First-principles data

When an O vacancy near the interface of Al2O3/SiO2 on Si(001) (0.9 Å into the amorphous SiO2 from interface 4, the lower (001) face of Si against SiO2, at a site bonded to 2 Si) is calculated with hybrid DFT (HSE06) (remark: one site in one model), the net spin magnetic moment in charge state +2 is 0.00 μB and the shortest Si-Si distance across the vacancy in charge state +2 is 4.44 Å. When an O atom (in O2; bonded to O, and to Ga of the surface; accepting an H bond from O; one of 2 alike) of reacted H2O2 (split into O2 (on Ga) and 2 × H (on O)) on bare β-Ga2O3(010) (coverage 0.73 per nm²) is calculated with r2SCAN on r2SCAN+rVV10 geometries (remark: the surface is metastable, as it has a lower form; other products may be lower), the ground-state Bader charge of O is -0.65 e. When Zr_Al in alpha-aluminum(III) oxide [No. 167] (net charge +1 e) is calculated with HSE06 (partly with r2SCAN force constants) + T-matrix (remark: not checked against measurements; the defect's scattering is probably a little low; a charged defect's resonance can depend on the cell's size), the first (lowest) phonon-scattering resonance frequency, from phase shifts, whether sharp or broad is 4.3 THz. When the reaction O-BCl2* + N2H4 → O-BCl(NHNH2)* + HCl (co-reactant's ligand exchange; following O-H* + BCl3 → O-BCl2* + HCl; the grafted B is bonded to one O of the surface) on α-cristobalite SiO2(101) with 4.9 single silanols per nm² (1.63 nm² cell) is calculated with r2SCAN+rVV10, the change in slab dipole per cell along the outward normal from before to after the step, once any volatile product has left is 0.20 e Å. We ran LAK on r2SCAN geometries on an In atom (with a share of the trapped electrons; neighbours O at 2.03, 2.17 and 2.18 Å; nearest metal Zn at 2.51 Å; 3.35 Å from the defect) at interstitial H (charge -1; as a hydroxyl; nearest metals Zn at 2.5 Å, Zn at 2.6 Å, Zn at 2.7 Å, Zn at 2.7 Å and In at 2.9 Å) in amorphous In-Zn-O with In:Zn = 1:3 (remark: such values missed their lab check, which had only other elements; a learned potential made the glass; it may ionize in a larger cell; metals trap two of the electrons, and in HSE06 such forms are almost never as stable as charge +1; includes a lasting rearrangement of the glass) and found that its ¹¹⁵In quadrupole coupling C_Q (eQV_zz/h) is -394 MHz and its asymmetry ηQ of the quadrupole coupling tensor is 0.56. When the reaction Hf(NH3)F3* → Hf(NH3)F2* + F* on Hf/N-terminated HfN(100) is calculated with rev-vdW-DF2 (remark: this method missed its lab check), the forward barrier Ea,fwd, referenced to the adsorbed reactant is 0.71 eV. We ran r2SCAN-D4//ωB97X-D3(BJ) on the gas-phase dissociative electron attachment e⁻ + Ta(CH2SiMe3)Cl4 → Ta(CH2SiMe3)Cl3⁻ + Cl (remark: not checked against measurements; a ground state's spin is unsure) and found that its thermochemical onset at 0 K is 2.69 eV. When C_N in wurtzite indium mononitride [No. 186] (charge state q = 0, spin S = 1/2, defect density 1×10²⁰ cm⁻³) is calculated with HSE06 (partly with r2SCAN force constants) + T-matrix and Boltzmann transport (remark: the same calculation in r2SCAN missed its lab check; leaves out scattering by the defect's spin or reorientation; rough, as its electronic state depends on the k-points), the mean phonon scattering rate at 0.5 THz due solely to defect-induced IFC changes is 0.32 ns⁻¹, the mean phonon scattering rate at 1 THz due solely to defect-induced IFC changes is 6.9 ns⁻¹, the mean phonon scattering rate at 1.5 THz due solely to defect-induced IFC changes is 54 ns⁻¹, the mean phonon scattering rate at 2 THz due solely to defect-induced IFC changes is 99 ns⁻¹, the mean phonon scattering rate at 3 THz due solely to defect-induced IFC changes is 42 ns⁻¹ and the mean phonon scattering rate at 4 THz due solely to defect-induced IFC changes is 27 ns⁻¹.